Calculated properties

Q: What does r²SCAN give for CoNiPt (I4mm)?
A: The real permittivity ε′ at 633 nm is -10 and the imaginary part of the dielectric function at 633 nm is 30.

Task: estimate the r²SCAN result for monoclinic ordered Hf0.5Ti2.5C2 (C2/m).
Answer: real permittivity ε′ at 633 nm 3.3 and imaginary part of the dielectric function at 633 nm 14

Q: What does r²SCAN give for BaMgPt2Zn (I-4m2)?
A: The real permittivity ε′ at 633 nm is 1.1 and the imaginary part of the dielectric function at 633 nm is 13.

Q: What does r²SCAN give for hexagonal LaWGe3 (P6_3/mmc)?
A: The real permittivity ε′ at 633 nm is 13 and the imaginary part of the dielectric function at 633 nm is 18.

Task: estimate the r²SCAN result for rhombohedral VW8Mo4 (R-3m).
Answer: real permittivity ε′ at 633 nm 0.05 and imaginary part of the dielectric function at 633 nm 27

Q: What does r²SCAN give for hexagonal La2Pd2GeAs (P-6m2)?
A: The real permittivity ε′ at 633 nm is 0.86 and the imaginary part of the dielectric function at 633 nm is 12.

Q: What does r²SCAN give for tetragonal Ta4ZnB (P4/mcc)?
A: The real permittivity ε′ at 633 nm is 4.8 and the imaginary part of the dielectric function at 633 nm is 24.

Task: estimate the r²SCAN result for Ca5Zn4 (C2/m).
Answer: real permittivity ε′ at 633 nm -12 and imaginary part of the dielectric function at 633 nm 5.9

Task: estimate the r²SCAN result for tetragonal YNb2Ga4 (I4/mmm).
Answer: real permittivity ε′ at 633 nm 8.2 and imaginary part of the dielectric function at 633 nm 17

Task: estimate the r²SCAN+rVV10 result for orthorhombic PdAu2Te4 (Imma).
Answer: real permittivity ε′ at 633 nm -3.0 and imaginary part of the dielectric function at 633 nm 15

Q: What does r²SCAN give for cubic Sc2RhZn (Fm-3m)?
A: The real permittivity ε′ at 633 nm is -0.48 and the imaginary part of the dielectric function at 633 nm is 7.2.

Q: What does r²SCAN give for orthorhombic Sc2Mg5In (Amm2)?
A: The real permittivity ε′ at 633 nm is -7.2 and the imaginary part of the dielectric function at 633 nm is 20.

Task: estimate the r²SCAN result for hexagonal CaPdAs (P6_3/mmc).
Answer: real permittivity ε′ at 633 nm 4.7 and imaginary part of the dielectric function at 633 nm 9.6

Q: What does r²SCAN give for orthorhombic Pd6PtZn5 (Immm)?
A: The real permittivity ε′ at 633 nm is -6.8 and the imaginary part of the dielectric function at 633 nm is 19.

Task: estimate the r²SCAN result for cubic YIr4In (F-43m).
Answer: real permittivity ε′ at 633 nm -9.4 and imaginary part of the dielectric function at 633 nm 52

Q: What does r²SCAN give for tetragonal Sc3Au2 (P4/mbm)?
A: The real permittivity ε′ at 633 nm is -7.9 and the imaginary part of the dielectric function at 633 nm is 13.